First-principles data

Compound, Space group, System, Method, Remark, Result
migration of hydrogen in the plane of the coincidence interface between Rh(111) and the N-terminated (111) face of TiN, -, "16:13 surface unit cells, twist angle 13.9°, in-plane strain in TiN of -0.4% and -0.4%", r2SCAN, this method missed its lab check; an idealized interface, ΔE_sub of H relative to the most stable H state there 0.03 eV; excess energy of H on an interstitial site over the most favorable H configuration there 0.00 eV
HfO₂/SiO₂/Si(110), -, "Si dangling bond (backed by three Si, a centre of the Pb family) near the interface, 0.9 Å into the Si from interface 1, the upper (110) face of Si against SiO2, total charge 0, reaction: Si• + H2 → Si-H + H", r2SCAN+rVV10, "one path at one site in one model; the released atom ends up bonded, not free; the same calculation in HSE06 missed its lab check", "activation barrier in the forward direction 1.33 eV; back-reaction barrier, Eb,rev 0.91 eV; ΔE = E_final − E_initial 0.42 eV"
Au2 Y1, I4/mmm, "J ⟂ [100] within the (001) surface plane, single crystal, Fuchs-Sondheimer-type diffuse surfaces with p = 0", r2SCAN + a Boltzmann size-effect model, not checked against measurements; its bulk resistivity comes from a calculation that missed its lab check, thin-film resistivity at 295 K and 5 nm thickness 23.9 μΩ cm; thin-film resistivity at 295 K and 10 nm thickness 18.5 μΩ cm; thin-film resistivity at 295 K and 20 nm thickness 15.4 μΩ cm
Ru, P63/mmc, "step along [0001] on the (10-10) surface, unreconstructed, terrace ending in a close pair of planes, one layer high, from the vicinal (6-1-50) surface with terraces 14.8 Å wide, second lowest-energy edge termination in PBEsol, whose least coordinated atom is Ru with 5 neighbours, mean over the Ru atoms with 8 neighbours within 3.15 Å", PBEsol, -, atomic shift from the bulk-truncated position perpendicular to the vicinal plane (positive toward the vacuum) -0.12 Å; mean bond-length relaxation (d − d_bulk)/d_bulk -1.4 %; centroid of the occupied d-projected DOS with respect to EF -2.67 eV
manganese–krypton neutral-atom pair in isolation, -, "lowest state found, E(AB) − E(A) − E(B)", scalar-relativistic PBE0, not checked against measurements, interaction energy at a separation of 0.6 Å 844.1 eV; interaction energy at a separation of 0.7 Å 503.4 eV; interaction energy at a separation of 0.8 Å 305.7 eV; interaction energy at a separation of 0.9 Å 187.9 eV; interaction energy at a separation of 1 Å 119.4 eV; interaction energy at a separation of 1.1 Å 77.79 eV
the gas-phase reaction HfI(NMe2)3 → HfI(NMe2)2 + NMe2, -, -, a collision-limit estimate on PBE0-D3(BJ), not checked against measurements, "upper-bound log10 k(p→∞) at 200 °C, with k in s⁻¹ -22.5; upper-bound log10 k(p→∞) at 300 °C, with k in s⁻¹ -15.0; upper-bound log10 k(p→∞) at 400 °C, with k in s⁻¹ -9.7"
reaction HF* → F* + H* on Ni/Si-terminated NiSi(010) (axes b < a < c), -, -, optB88-vdW//rev-vdW-DF2, not checked against measurements, ΔE_rxn (species adsorbed separately) -1.87 eV
α-diantimony tritelluride, -, Crᵢ center, HSE06, "an unsure finite-size correction; a lower state may be missing; spin-orbit coupling matters here, and is left out; less sure for a partly filled d or f shell; a charge may not be stable; this method missed its lab check", trap level Et − Ev (2+/+) 0.13 eV; trap depth Ec − Et (2+/+) 0.30 eV
gas-phase DEA reaction CFBr₂I + e⁻ → CFBr₂ + I⁻, -, -, r2SCAN-D4//ωB97X-D3(BJ), not checked against measurements, thermodynamic energy threshold E_thr at 0 K -1.31 eV
Cu on Hf's site in free-standing monolayer 1T-HfS2, -, -, rev-vdW-DF2, such values missed their lab check, trap level Et − Ev (+/0) -0.02 eV; trap depth Ec − Et (+/0) 1.24 eV; ε(+1/0) − E_vac -6.54 eV; trap level Et − Ev (0/-) 0.13 eV; trap depth Ec − Et (0/-) 1.09 eV; ε(0/-1) − E_vac -6.39 eV
SiF₂* on the Ni-terminated δ-Ni₂Si(100) surface (axes b < a < c), -, -, RPBE//rev-vdW-DF2, the same calculation in rev-vdW-DF2 missed its lab check on binding energies, harmonic Gibbs free energy of adsorption at 10 Pa and 200 °C -0.49 eV; harmonic Gibbs free energy of adsorption at 10 Pa and 300 °C -0.24 eV; harmonic Gibbs free energy of adsorption at 10 Pa and 400 °C 0.01 eV
the reaction Ir(EtCp)(cod)* + O* → Ir(cod)* + cyclo[C(CH2CH3)(O)CHCHCHCH]* on Ir(111) precovered with 5.0 O per nm², -, "1.61 nm² cell, cod: 1,5-cyclooctadiene", harmonic transition-state theory on optB88-vdW//rev-vdW-DF2, "the same calculation in rev-vdW-DF2 missed its lab check on clean surfaces' barriers; only an estimate, as no saddle converged; may be too fast, as any rise to the separated fragments isn't counted; DFT didn't follow the whole path", "200 °C forward rate constant per site at unit coverages, log10(k/s⁻¹) -6.9; 300 °C forward rate constant per site at unit coverages, log10(k/s⁻¹) -3.4; 400 °C forward rate constant per site at unit coverages, log10(k/s⁻¹) -0.9"
amorphous In-Ga-Zn-O (In:Ga:Zn = 3:1:1), -, "O atom (bonded to 3 In and 1 Ga at 1.87 to 2.51 Å), quenched, defect-free, sample ID 2", r2SCAN, such values missed their lab check; a learned potential made the glass, ¹⁷O QCC (C_Q) 3.25 MHz; asymmetry parameter η of the electric field gradient tensor 0.64
disilicon dinitride oxide (Si₂ON₂), Cmc2₁, Coᵢ center, r2SCAN with HSE06 band edges, a lower state may be missing; a charge may not be stable; such peaks were too low in GaN, "free-to-bound emission peak (radiative hole capture, initial q = 0) 2.42 eV"
free-standing (100) slab of polar orthorhombic (Pca21) ZrO₂ with 2 cation layers, -, "c as the polar axis, lateral cell dimensions optimized, areas of the unrelaxed slab, no adsorbates", HSE06 on r2SCAN+rVV10 geometries, not checked against measurements, "relative energy of the parent bulk polymorph, referenced to bulk monoclinic P21/c 62.7 meV per cation"
amorphous-phase In₂O₃, -, "O atom (bonded to 4 In; 3.00 Å from the defect) at interstitial H (charge -1; as H on metal; nearest metals In at 1.7 Å, In at 2.0 Å, In at 3.0 Å, In at 3.1 Å and In at 3.1 Å)", HSE06 on r2SCAN geometries, such values missed their lab check; a learned potential made the glass; usually not the lowest form at this charge; includes a lasting rearrangement of the glass, ¹⁷O QCC (C_Q) -4.28 MHz
gaseous MoOCl(OiPr)⁻, -, "doublet, anion of: chloro(isopropoxo)oxomolybdenum", ωB97X-D3(BJ), -, min. Mo-O distance (centre to ligand) 1.677 Å; longest center-to-ligand Mo–O distance 1.940 Å; distance between Mo and Cl 2.353 Å; smallest Cl–Mo–O valence angle 118 °; largest ∠Cl–Mo–O 119 °; O-Mo-O bond angle 123 °
elemental silicon (Si), -, "Osᵢ center, minimum-energy configuration at every charge state", DD-r2SCAN, one charge would lose its carrier to a band, trap level Et − Ev (2+/+) -0.02 eV; pressure coefficient of the energy separation from the VBM up to the (+2/+1) level -3 meV/GPa; pressure coefficient of the depth of the (+2/+1) charge transition level below the conduction band edge -13 meV/GPa
CH₂C(N)CH₂O* dissociation to CH₂C(N)CHO* + H* at the (111) surface of copper, -, -, optB88-vdW//rev-vdW-DF2, not checked against measurements, ΔE_rxn (species adsorbed separately) 0.01 eV
amorphous InGaZnO4 (cooled at 3 K/ps), -, "In atom (bonded to 4 O; 3.80 Å from the defect) at an O vacancy (charge +2; the missing O was bonded to 2 In, 1 Ga and 1 Zn; nearest metals Zn at 2.0 Å, In at 2.4 Å, Ga at 2.6 Å, In at 2.8 Å and Zn at 3.2 Å)", r2SCAN, "such values missed their lab check, which had only other elements; a learned potential made the glass", C_Q(¹¹⁵In) -213 MHz; asymmetry parameter η of the electric field gradient tensor 0.85
α-cristobalite SiO2(101) with 2.4 OSiMe3 and 2.4 OH per nm², -, "etch step (*O)Si(CH3)3 + H2O(g) → *OH + Si(CH3)3(OH)(g) (H2O breaking the last Si-O back bond), 1.63 nm² cell", transition-state theory on rev-vdW-DF2//r2SCAN+rVV10, r2SCAN+rVV10 missed its lab check on barriers; a higher saddle may lie on the way, "log10 of the rate in s⁻¹ at which a free site reacts over the barrier with the gas at 1 Torr, 250 °C -8.3; log10 of the rate in s⁻¹ at which a free site reacts over the barrier with the gas at 1 Torr, 600 °C -4.3; log10(k/s⁻¹) from the adsorbed state at 25 °C -16.5; log10(k/s⁻¹) from the adsorbed state at 250 °C -4.3; log10(k/s⁻¹) from the adsorbed state at 600 °C 2.2"
gaseous PtO(OH), -, name: hydroxooxoplatinum, ωB97M-V//ωB97X-D3(BJ), spin-contaminated, "Pt 6s weight in the hole orbital created by vertical ionization 42 %; Pt 5d weight in the hole orbital created by vertical ionization 38 %; O 2p weight in the hole orbital created by vertical ionization 18 %; r_rms (ionized orbital, vertical ionization) 1.4 Å"
"RuO₄ bound to hydroxylated α-Al₂O₃(0001), areal density of bridging OH 15.3/nm²", -, "intact molecule, surface coverage 0.73 nm^-2", RPBE-D3//r2SCAN+rVV10, "not checked against measurements; the gap nearly closes, so it's sensitive to the cell and method", E_ads (negative for stable adsorption) -0.64 eV
vapor-phase conversion of Ga(CH₃)₃ and Al(C₂H₅)₃ into Ga(C₂H₅)(CH₃)₂ and Al(C₂H₅)₂(CH₃) by exchange of ligands, -, -, ωB97X-D3(BJ), -, length of the new gallium–carbon bond in the first reaction product 1.98 Å; Mayer bond order of the new Ga-C bond in the first product 0.99; Hirshfeld charge of Ga in the first product 0.51 e; length of the new aluminum–carbon bond in the second reaction product 1.96 Å; Mayer bond index for the Al-C bond formed in the second product 1.08; q_Hirshfeld(Al) in product 2 0.58 e
the gas-phase dissociation AsH2(OtBu)⁻ → AsH2 + OtBu⁻, -, -, ωB97M-V//ωB97X-D3(BJ), not checked against measurements; the ion is at best metastable, 0 K dissociation energy 0.72 eV
gaseous Rh(NH2)⁺, -, "quartet, cation of: amidorhodium", B2GP-PLYP-D3(BJ)//ωB97X-D3(BJ), "the doublet is spin-contaminated, so the true gap may differ much", electronic energy difference E(doublet) − E(quartet) 0.25 eV
titanium(III) nitride (TiN), -, "(C(N) + v(N)) complex, minimum-energy geometry along the jump path", PBEsol, a rival form or path lies close; not checked against measurements, "minimum principal component of the elastic dipole tensor (positive = expansive) 1.3 eV; second-largest principal component of the elastic dipole tensor (positive if the defect expands the lattice) 1.7 eV; highest principal component of the elastic dipole tensor, P_max (positive for expansion of the host) 1.7 eV"
H_i in a-In-Ga-O (In:Ga = 1:1), -, "EF = E_CBM, μ = ½E(H₂)", r2SCAN, "a learned potential made the glass; not checked against measurements; some of its traps are shallow in r2SCAN, and may ionise in a larger cell", "std. dev. of formation energy over sites, q = -1 0.40 eV"
"hydroxylated β-Ga2O3(010), with 5.8 terminal OH and 5.8 bridging OH per nm²", -, "surface O atom (bonded to H and Ga, and to Hf of the adsorbate; 0.3 Å below the adsorbate-free surface's top heavy atom; one of 2 alike) beside the adsorbed product of the step O-H* + Hf(NEtMe)4 → O-Hf(NEtMe)3* + HNEtMe, coverage 0.73 per nm²", r2SCAN ΔSCF on r2SCAN+rVV10 geometries, "its lab check passed, but had no case like this; the product may have lower forms", "O 1s binding energy (referenced to the vacuum level of the adsorbate-free surface, calibrated to one measured line) 536.70 eV; O 1s chemical shift referenced to the substrate's own O 1s line 0.96 eV; O 1s BE shift from the substrate line (initial-state part only) 0.15 eV; relaxation contribution to the O 1s chemical shift with respect to the substrate peak 0.81 eV"
amorphous HfO2 with 6.7 OH per nm², -, "MoO2Cl2 adsorbed on a full inhibitor layer of trimethoxy(propyl)silane (bound by Si(nPr)(OMe)3 + H* → SiC5H13O2* + CH4O; 2.5 per nm²), less one molecule per cell,, 1.19 nm² cell", r2SCAN+rVV10, not checked against measurements; includes a rearrangement of the surface; one patch of a glass that a learned potential made, energy change on adsorption of the intact molecule (negative if bound) -1.52 eV
amorphous In-Ga-Zn-O (In:Ga:Zn = 1:3:2), -, "O atom (bonded to 2 Ga and 1 Zn; 3.10 Å from the defect) at an O vacancy (charge +2; the missing O was bonded to 2 Ga and 1 Zn; nearest metals Ga at 2.3 Å, Zn at 2.7 Å, Ga at 3.2 Å, Ga at 3.4 Å and Zn at 3.5 Å)", r2SCAN, such values missed their lab check; a learned potential made the glass, ¹⁷O QCC (C_Q) -4.50 MHz; asymmetry parameter η of the electric field gradient tensor 0.85
the aqueous cleavage of the Si-O bond of Si(OH)2-O in the ring Si(OH)2O(Si(OH)2O) (a cluster model of strained SiO2) by water (helped by H3PO4), -, "3 further explicit waters, etchant at 1 mol/L, associative path", PBE0-D3(BJ)/SMD//B3LYP-D4, this method missed its lab check; the change with temperature is unreliable, "log₁₀(k_TST/s⁻¹) per bond (80 °C, [etchant] = 1 M) 7.5; log₁₀(k_TST/s⁻¹) per bond (160 °C, [etchant] = 1 M) 6.3"